| Crystal | Case | Functional | Remark | Result |
|---|---|---|---|---|
| polar orthorhombic (Pca21) ZrO$_{2}$ with La on 12.5% of the cation sites and Ta on 12.5% of the cation sites | stress-free, one quasi-random Zr24La4Ta4O64 cell, lowest unconstrained path found for polarization reversal in 32 formula units | PBEsol | not checked against measurements; the polar phase is strongly distorted | energy barrier to polarisation reversal, ΔE$_{b}$ 1.5 meV per formula unit |
| Pca2₁ Hf$_{0.5}$Zr$_{0.5}$O$_{2}$ with 6.25% Ce on the cation sites | (001) film at +2% biaxial strain, one quasi-random Hf15Zr15Ce2O64 cell, uniform polarization reversal through the tetragonal structure | r2SCAN+rVV10 | not checked against measurements; the tetragonal structure is no minimum here, so the path may pass by others | energy barrier to polarisation reversal, ΔE$_{b}$ 53.3 meV per formula unit; energy difference between the reversed and initial states at fixed dopant positions 3.0 meV per formula unit; spontaneous polarization P$_{s}$ (half the switched charge along c) 43.8 μC cm⁻² |
| wurtzite AlN with Sc on 25% of the cation sites | (0001) film at 0% biaxial strain, one quasi-random Al36Sc12N48 cell, uniform polarization reversal through the layered hexagonal structure | HSE06 on r2SCAN+rVV10 geometries | not checked against measurements | energy barrier to polarisation reversal, ΔE$_{b}$ 280.0 meV per formula unit |
| wurtzite GaN with Zn on 25% of the cation sites and Si on 25% of the cation sites | stress-free, one quasi-random Ga24Zn12Si12N48 cell, lowest unconstrained path found for polarization reversal in 48 formula units | r2SCAN+rVV10 | not checked against measurements | energy barrier to polarisation reversal, ΔE$_{b}$ 111.8 meV per formula unit |
| Hf$_{0.5}$Zr$_{0.5}$O$_{2}$:La (Pca2₁, 6.25% cation-site substitution, 1.56% of O sites vacant for charge balance) | (111) film at +1% biaxial strain, one quasi-random Hf15Zr15La2O63 cell, lowest unconstrained path found for polarization reversal in 32 formula units | r2SCAN+rVV10 | not checked against measurements; may be too low | energy barrier to polarisation reversal, ΔE$_{b}$ 31.8 meV per formula unit |
| polar orthorhombic (Pca21) Hf$_{0.5}$Zr$_{0.5}$O$_{2}$ with Al on 3.12% of the cation sites and Ta on 3.12% of the cation sites | stress-free, one quasi-random Hf15Zr15AlTaO64 cell, uniform polarization reversal through the tetragonal structure | r2SCAN+rVV10 | not checked against measurements | energy barrier to polarisation reversal, ΔE$_{b}$ 47.3 meV per formula unit; energy difference between the reversed and initial states at fixed dopant positions 0.6 meV per formula unit; spontaneous polarization P$_{s}$ (half the switched charge along c) 51.4 μC cm⁻² |
| polar orthorhombic (Pca21) ZrO$_{2}$ with Lu on 12.5% of the cation sites and Nb on 12.5% of the cation sites | stress-free, one quasi-random Zr24Lu4Nb4O64 cell, uniform polarization reversal through the tetragonal structure | HSE06 on r2SCAN+rVV10 geometries | not checked against measurements | energy barrier to polarisation reversal, ΔE$_{b}$ 28.4 meV per formula unit |
| Hf$_{0.25}$Zr$_{0.75}$O$_{2}$, polar orthorhombic Pca21 structure, O sublattice 1.56% vacant with no charge compensation | stress-free, one quasi-random Zr24Hf8O63 cell, uniform polarization reversal through the tetragonal structure | PBEsol | not checked against measurements | energy barrier to polarisation reversal, ΔE$_{b}$ 49.8 meV per formula unit; energy difference between the reversed and initial states at fixed dopant positions 0.7 meV per formula unit; spontaneous polarization P$_{s}$ (half the switched charge along c) 55.4 μC cm⁻² |
| polar orthorhombic (Pca21) ZrO2 with Al on 3.12% of the cation sites, Y on 3.12% of the cation sites and compensating vacancies on 1.56% of the O sites | stress-free, one quasi-random Zr30AlYO63 cell, uniform polarization reversal with oxygen crossing the cation planes, through Pbcm | LDA | not checked against measurements | energy barrier to polarisation reversal, ΔE$_{b}$ 115.8 meV per formula unit; energy difference between the reversed and initial states at fixed dopant positions -0.1 meV per formula unit; spontaneous polarization P$_{s}$ (half the switched charge along c) 69.4 μC cm⁻² |
| polar orthorhombic (Pca21) HfO2 with Al on 12.5% of the cation sites and Ta on 12.5% of the cation sites | stress-free, one quasi-random Hf24Al4Ta4O64 cell, uniform polarization reversal with oxygen crossing the cation planes, through Pbcm | HSE06 on r2SCAN+rVV10 geometries | not checked against measurements | energy barrier to polarisation reversal, ΔE$_{b}$ 196.7 meV per formula unit |
| wurtzite GaN doped with 50% Lu on the cation sites | stress-free, one quasi-random Ga24Lu24N48 cell, lowest unconstrained path found for polarization reversal in 48 formula units | HSE06 on r2SCAN+rVV10 geometries | not checked against measurements | energy barrier to polarisation reversal, ΔE$_{b}$ 51.9 meV per formula unit |
| wz-GaN:Zn,Ti with 8.33% Zn and 8.33% Ti as percentages of all cation sites | stress-free, one quasi-random Ga40Zn4Ti4N48 cell, uniform polarization reversal through the layered hexagonal structure | HSE06 on r2SCAN+rVV10 geometries | not checked against measurements | energy barrier to polarisation reversal, ΔE$_{b}$ 377.2 meV per formula unit |